Computed values

- tetragonal ScIn$_3$ (I4/mmm): HSEsol DOS within ~0.2 eV of E$_F$ 0.454 states/eV per atom, avg. Fermi velocity v$_F$ 8.369 10⁵ m/s
- orthorhombic Au$_3$SF$_2$ (Immm): DFT-LDA DOS within ~0.2 eV of E$_F$ 0.248 states/eV per atom
- tetragonal Hf$_2$SnSb$_3$ (P$\bar{4}$m2), +0.75% biaxial strain in the (100) plane: GGA-PBEsol DOS within ~0.2 eV of E$_F$ 0.351 states/eV per atom, energy difference ΔE with respect to the unstrained lattice 1.350 meV atom⁻¹, mean in-plane stress σ$_∥$ (positive = tensile) 1.230 GPa
- VNi2Zn (P4/mmm): PBEsol+SOC DOS within ~0.2 eV of E$_F$ 0.666 states/eV per atom
- tetragonal ZrAuGe$_2$ (P4/mmm): r²SCAN (remark: doubtful: the k-mesh, or the interpolation on it, may be too coarse) DOS within ~0.2 eV of E$_F$ 0.395 states/eV per atom
- tetragonal ZrNbAs (I4/mmm): HSE DOS within ~0.2 eV of E$_F$ 0.472 states/eV per atom
- trigonal CMo$_2$ (P$\bar{3}$m1): mBEEF DOS within ~0.2 eV of E$_F$ 0.458 states/eV per atom, avg. Fermi velocity v$_F$ 6.546 10⁵ m/s
- tetragonal Hf$_4$Cr (I4/m), on the lattice of Hf4W: HSE DOS within ~0.2 eV of E$_F$ 0.704 states/eV per atom
- Sc4PdNi2Cu (R-3m), -0.5% biaxial strain in the (10-10) plane: GAM DOS within ~0.2 eV of E$_F$ 0.750 states/eV per atom, energy difference ΔE with respect to the unstrained lattice 0.561 meV atom⁻¹, mean in-plane stress σ$_∥$ (positive = tensile) -0.847 GPa
- rhombohedral La$_2$Rh$_3$Ge (R$\bar{3}$m), -4.5% biaxial strain in the (0001) plane: LAK DOS within ~0.2 eV of E$_F$ 0.519 states/eV per atom
- tetragonal NiCuSn$_4$ (P4/mmm): r²SCAN DOS within ~0.2 eV of E$_F$ 0.343 states/eV per atom
- fcc Ir (Fm$\bar{3}$m), +1.6% biaxial strain in the (111) plane, other dimensions held: HSE DOS within ~0.2 eV of E$_F$ 0.751 states/eV per atom, avg. Fermi velocity v$_F$ 9.202 10⁵ m/s
- W5Ag (Cmmm), +2% biaxial strain in the (001) plane: optB88-vdW DOS within ~0.2 eV of E$_F$ 0.959 states/eV per atom, energy difference ΔE with respect to the unstrained lattice 16.54 meV atom⁻¹, mean in-plane stress σ$_∥$ (positive = tensile) 7.458 GPa
- tetragonal Y$_2$ZrC$_3$ (I4/mmm): r²SCAN DOS within ~0.2 eV of E$_F$ 0.603 states/eV per atom
- tetragonal RuPt$_4$ (I4/m): GGA-PBEsol DOS within ~0.2 eV of E$_F$ 1.338 states/eV per atom, polycrystalline shear modulus in the Voigt-Reuss-Hill approximation 122.6 GPa, Young's modulus E in the Hill approximation 323.8 GPa, elastic stiffness c11 445.6 GPa, elastic stiffness c12 219.1 GPa, elastic stiffness c13 238.2 GPa
- cubic HfCo$_2$Ga (Fm$\bar{3}$m): GGA-PBEsol DOS within ~0.2 eV of E$_F$ 0.436 states/eV per atom, avg. Fermi velocity v$_F$ 3.505 10⁵ m/s, spin polarization P close to the Fermi level 60.25 %, maximum spin magnetic moment on a single atom 0.565 μB
- trigonal HfSnSe$_2$Te$_2$ (P$\bar{3}$m1), -3.6% uniaxial strain along [0001]: rev-vdW-DF2 DOS within ~0.2 eV of E$_F$ 0.190 states/eV per atom, energy difference ΔE with respect to the unstrained lattice 4.099 meV atom⁻¹, σ (uniaxial, tension positive) -1.214 GPa
- NiAs-type TiAs: r²SCAN DOS within ~0.2 eV of E$_F$ 0.755 states/eV per atom, avg. Fermi velocity v$_F$ 3.153 10⁵ m/s, ħω_p (directional average) 3.477 eV, free-carrier plasma energy in the ab plane 2.948 eV, unscreened plasma frequency along c 4.347 eV, bulk resistivity × MFP, directional mean 13.56 10⁻¹⁶ Ω m²
- TaNbMoPd (F-43m): WC DOS within ~0.2 eV of E$_F$ 1.118 states/eV per atom, avg. Fermi velocity v$_F$ 3.439 10⁵ m/s
- tetragonal Ta$_5$NbRh$_2$ (P$\bar{4}$m2): HSE DOS within ~0.2 eV of E$_F$ 0.328 states/eV per atom
- orthorhombic W$_3$Ta (Pmm2): HSE (remark: doubtful) DOS within ~0.2 eV of E$_F$ 0.564 states/eV per atom
- tetragonal HfTi$_2$InB (P4/mmm): HISS DOS within ~0.2 eV of E$_F$ 0.437 states/eV per atom
- TiSTe (C2/m): vdW-DF2 DOS within ~0.2 eV of E$_F$ 0.367 states/eV per atom
- orthorhombic Sc$_3$ZrN$_4$ (Cmmm), on the lattice of Sc3TiN4: GGA-PBEsol DOS within ~0.2 eV of E$_F$ 0.136 states/eV per atom
- monoclinic GaAl$_3$SeTe$_5$ (Pm): rVV10 DOS within ~0.2 eV of E$_F$ 0.071 states/eV per atom
- cubic MgHfRuRh (F$\bar{4}$3m): GGA-PBEsol DOS within ~0.2 eV of E$_F$ 0.563 states/eV per atom, avg. Fermi velocity v$_F$ 5.444 10⁵ m/s, polycrystalline shear modulus in the Voigt-Reuss-Hill approximation 80.91 GPa, Young's modulus E in the Hill approximation 210.1 GPa, elastic stiffness c11 282.7 GPa, elastic stiffness c12 119.0 GPa
- BaAuCd3 (I4mm): DFT-LDA DOS within ~0.2 eV of E$_F$ 0.587 states/eV per atom
- monoclinic PtPdTl (C2/m): optPBE-vdW DOS within ~0.2 eV of E$_F$ 0.353 states/eV per atom
- triclinic CuAl$_5$ (P$\bar{1}$): r²SCAN DOS within ~0.2 eV of E$_F$ 0.326 states/eV per atom
- KDyTe2 (R-3m): HSE (remark: doubtful: the run may have ended in a false, metastable or unconverged electronic or spin state) DOS within ~0.2 eV of E$_F$ 0.769 states/eV per atom, spin polarization P close to the Fermi level -91.42 %
- tetragonal YZr$_2$N$_3$ (I4/mmm): optB88-vdW DOS within ~0.2 eV of E$_F$ 0.274 states/eV per atom
- tetragonal LaTiAlGe$_2$ (I$\bar{4}$m2): DFT-LDA (remark: doubtful: the average over energy may be far from the value at the Fermi level itself, and can even change the other way) DOS within ~0.2 eV of E$_F$ 0.692 states/eV per atom